At the r²SCAN level, CoNi4Rh2Ir (space group P2/m) shows an average QTAIM atomic volume of Co of 10.3 Å3, an average QTAIM atomic volume of Ni of 10.7 Å3, an average QTAIM atomic volume of Rh of 13.9 Å3 and an average QTAIM atomic volume of Ir of 16.1 Å3. According to r2SCAN+U, GaVO3 (space group Pnma) has a magnetisation μ0M of 0.47 T. At the r2SCAN+U+rVV10 level, CsCdVBr6 (space group C2) shows an average QTAIM atomic volume of Cs of 39.6 Å3, an average QTAIM atomic volume of Cd of 16.9 Å3, an average QTAIM atomic volume of V of 10.3 Å3 and an average QTAIM atomic volume of Br of 37.8 Å3. At the r²SCAN level, Ti8Mo2Ir (space group C2/m) shows a CIE L* of 79, a CIELAB a* of 0.00, a CIE b* of 2 and a CIELAB chroma C* of 2. According to r²SCAN, Y2Ni2Au (space group P4/mbm) has an Y 4d partial density of states at the Fermi level per eV per Y atom of 0.86, a Ni 3d partial density of states at the Fermi level per eV per Ni atom of 0.47 and an Au 5d partial density of states at the Fermi level per eV per Au atom of 0.091. According to r²SCAN, Ca2RuGa2 (space group Immm) has an elastic modulus c11 of 94.2 GPa, an elastic modulus c12 of 52.6 GPa, an elastic modulus c13 of 26.6 GPa, an elastic modulus c22 of 79.4 GPa, an elastic modulus c23 of 30.8 GPa and an elastic modulus c33 of 110 GPa. At the r²SCAN level, RhPtIn (space group P63/mmc) shows a minimum rhodium–indium bond distance d_min of 2.62 Å and a nearest-neighbour spacing d(Pt–Pt) of 2.72 Å. According to r²SCAN, VRhPt (space group Cmcm) has an elastic modulus c11 of 442 GPa, an elastic modulus c12 of 182 GPa, an elastic modulus c13 of 176 GPa, an elastic modulus c22 of 443 GPa, an elastic modulus c23 of 189 GPa and an elastic modulus c33 of 434 GPa. According to r²SCAN, MgPd2Bi (space group Fm-3m) has a density of states at the Fermi energy including spin-orbit interaction of 0.35 per eV per atom. According to r²SCAN, Sr2Mg3ZnGe4 (space group P-4m2) has a volume per atom of 22.5 Å3/atom. According to r²SCAN, Hf2RhGe (space group P21/m) has an average interband dielectric loss factor ε″ over the 800–2500 nm band of 34. At the r2SCAN+rVV10 level, La4BiAs2Te (space group P2/m) shows an elastic modulus c11 of 111 GPa, an elastic modulus c12 of 33.5 GPa, an elastic modulus c13 of 48.1 GPa, an elastic modulus c22 of 111 GPa, an elastic modulus c23 of 48.3 GPa and an elastic modulus c33 of 97.7 GPa. At the r²SCAN level, Y2CSb (space group P63/mmc) shows a volume per atom of 22.1 Å3/atom. According to r²SCAN, BaCu2BS4 (space group I-42m) (remark: metallic, and in good metals electrons carry most of the heat) has a Pugh ratio (K/G) of 2.51, a P-wave velocity VP of 5.04 km/s, a S-wave velocity VS of 2.57 km/s, an average elastic wave velocity vm of 2.88 km/s, a characteristic Debye temperature Θ of 323 K and a κ_min of 0.80 W/m·K. At the r2SCAN shifted to the HSE06 gap+SOC level, Na2Pb(CO3)2 (space group R-3) shows a refractive index n (λ → ∞) of 1.75, an electronic dielectric constant of 3.08, a refractive index at a wavelength of 589 nm of 1.79, a double refraction at long wavelengths of 0.142, a refractive-index anisotropy at 589 nm of 0.160 and a Vd of 26. At the r²SCAN level, ZrPd8In2 (space group C2/m) shows an average QTAIM atomic volume of Zr of 12.5 Å3, an average QTAIM atomic volume of Pd of 16.9 Å3 and an average QTAIM atomic volume of In of 15.3 Å3.